Calculated properties

G0W0 with spin-orbit coupling predicts that AgAu2InO6Sc2 (C2/m) has a calculated energy band gap of 2.84 eV.